DFT (PBEsol) gives Ge2Si3C3 (Amm2) an electronic density of states near the Fermi level (within about 0.4 eV) of 0.121 states/eV per atom.

TASK predicts that Mn₆IrCo (P6̄m2) has an electronic density of states near the Fermi level (within about 0.4 eV) of 1.019 states/eV per atom.

AM05 predicts that Ca replacing Nb (Ca(Nb)) in L12 NbRh₃ (25% Ca doping) has an electronic density of states near the Fermi level (within about 0.4 eV) of 0.857 states/eV per atom.

rev-vdW-DF2 gives Sc₄Sb₂AsTe (P2/m) an electronic density of states near the Fermi level (within about 0.4 eV) of 0.367 states/eV per atom.

DFT (r2SCAN) predicts that neutral antisite Sn on the Fe sublattice (Sn(Fe)) in Sc₂FeSiSn (C2/m) (supercell size: 30 atoms) has an electronic density of states near the Fermi level (within about 0.4 eV) of 0.603 states/eV per atom.

DFT (r2SCAN) gives W replacing Zr (W(Zr)) (site 3 of 3) in HfZr₅P₆ (C2/m) (site fraction 1/15) an electronic density of states near the Fermi level (within about 0.4 eV) of 0.499 states/eV per atom.

BEEF-vdW predicts that a neutral In vacancy in MgIr2In (Fm-3m) (32-atom cell) has an electronic density of states near the Fermi level (within about 0.4 eV) of 0.641 states/eV per atom.

hybrid DFT (HSE06) predicts that neutral antisite Sr on the Mg sublattice (Sr(Mg)) in Sr₃MgAl₈ (R3m) (supercell size: 48 atoms) has an electronic density of states near the Fermi level (within about 0.4 eV) of 0.459 states/eV per atom.

TASK predicts that Si replacing Sb (Si(Sb)) (5-fold site) in uranium diantimonide (P4/nmm) (site fraction 1/16) has an electronic density of states near the Fermi level (within about 0.4 eV) of 1.132 states/eV per atom, a spin polarization ratio near the Fermi energy of 7.39 %, a net spin magnetisation per cell of 0.398 Bohr magnetons and a maximum local spin moment of 2.221 Bohr magnetons.

TASK gives Ge replacing Si (Ge(Si)) (site 4 of 7) in Si₆C (I4̄m2) (4.17% Ge doping) an electronic density of states near the Fermi level (within about 0.4 eV) of 0.020 states/eV per atom.

SCAN gives Mg₃Ni₂Ga (Fd3̄m) an electronic density of states near the Fermi level (within about 0.4 eV) of 0.445 states/eV per atom.

DFT (PBEsol) predicts that a neutral Zr vacancy defect (Vac(Zr)) (site 3 of 3) in Zr₅C₄N (C2/m) (supercell size: 30 atoms) (remark: doubtful: it relaxed to a cell whose proportions differ from the given one's by over 8%) has an electronic density of states near the Fermi level (within about 0.4 eV) of 0.299 states/eV per atom.

DFT (r2SCAN) gives a neutral C vacancy in HfZrCGe (P-6m2) (32-atom cell) an electronic density of states near the Fermi level (within about 0.4 eV) of 0.420 states/eV per atom.

vdW-DF2 predicts that Ga replacing B (Ga(B)) in Ba₃Pt₇B₂ (C2/m) (site fraction 1/6) has an electronic density of states near the Fermi level (within about 0.4 eV) of 0.295 states/eV per atom.

hybrid DFT (HSE06) predicts that Ru₅CuAl₆ (C2/m) has an electronic density of states near the Fermi level (within about 0.4 eV) of 0.277 states/eV per atom.

DFT (r2SCAN) predicts that NbSi₄C₅ (P3m1) has an electronic density of states near the Fermi level (within about 0.4 eV) of 0.216 states/eV per atom.

DFT (PBEsol) predicts that Co₄Ni₃Pt₂Cu (Cm) has an electronic density of states near the Fermi level (within about 0.4 eV) of 1.117 states/eV per atom, a spin polarization ratio near the Fermi energy of -61.31 %, a maximum local spin moment of 1.832 Bohr magnetons and a formation energy referenced to the Cm phases of Co₄Ni₅Cu and Co₄Pt₅Cu of -21.03 meV atom⁻¹.

DFT (r2SCAN) gives a neutral Si vacancy defect (Vac(Si)) (next to 3 Mo, 5 Si and 2 Zr) in Zr₂MoSi₆ (C222) (supercell size: 36 atoms) an electronic density of states near the Fermi level (within about 0.4 eV) of 0.334 states/eV per atom.

DFT (PBEsol) gives Cd replacing In (Cd(In)) (site 3 of 3) in NiIn₆ (P4/mmm) (site fraction 1/24) an electronic density of states near the Fermi level (within about 0.4 eV) of 0.488 states/eV per atom.

DFT (LDA) gives AuSnSb₂ (I4̄2d) an electronic density of states near the Fermi level (within about 0.4 eV) of 0.443 states/eV per atom.

DFT (LDA) gives Y₅Al₃C₄ (P4/mbm) an electronic density of states near the Fermi level (within about 0.4 eV) of 0.353 states/eV per atom.

hybrid DFT (HSE06) gives a neutral Pt vacancy defect (Vac(Pt)) in SrPtZn (P4/nmm) (supercell size: 24 atoms) an electronic density of states near the Fermi level (within about 0.4 eV) of 0.375 states/eV per atom.

r²SCAN-L gives a neutral Pd-on-Pt antisite (4-fold site) in Ca2Pt3PdGe4 (P-4m2) (30-atom cell) an electronic density of states near the Fermi level (within about 0.4 eV) of 0.459 states/eV per atom.

LDA+U predicts that Cl replacing Se (Cl(Se)) in NpOSe (P4/nmm) (site fraction 1/8) (remark: doubtful) has an electronic density of states near the Fermi level (within about 0.4 eV) of 0.299 states/eV per atom and a spin polarization ratio near the Fermi energy of 57.79 %.

BEEF-vdW gives MnIr₂Co (P4/mmm) (remark: doubtful) an electronic density of states near the Fermi level (within about 0.4 eV) of 1.239 states/eV per atom, a spin polarization ratio near the Fermi energy of 46.25 % and a maximum local spin moment of 2.834 Bohr magnetons.

DFT (PBEsol) gives Bi substituting for Si in PtSi2 (Pnnm) (1 in 16) an electronic density of states near the Fermi level (within about 0.4 eV) of 0.314 states/eV per atom.

DFT (PBEsol) gives neutral antisite Se on the Sn sublattice (Se(Sn)) in Ag₃SnSe₃ (R3̄) (supercell size: 28 atoms) an electronic density of states near the Fermi level (within about 0.4 eV) of 0.286 states/eV per atom.

DFT (LDA) predicts that O replacing C (O(C)) (site 2 of 2) in Y₂C₂Se (P1̄) (site fraction 1/12) has an electronic density of states near the Fermi level (within about 0.4 eV) of 0.281 states/eV per atom.

AM05 gives SnGe (P63/mmc) an electronic density of states near the Fermi level (within about 0.4 eV) of 0.054 states/eV per atom.

HISS predicts that LaCuPdSb₂ (P4/nmm) has an electronic density of states near the Fermi level (within about 0.4 eV) of 0.311 states/eV per atom.

hybrid DFT (HSE06) predicts that Zr₅Al₃N (P6₃/mcm) has an electronic density of states near the Fermi level (within about 0.4 eV) of 0.492 states/eV per atom.

DFT (PBEsol) predicts that RbCd₄P₂Bi (C2/m) has an electronic density of states near the Fermi level (within about 0.4 eV) of 0.141 states/eV per atom.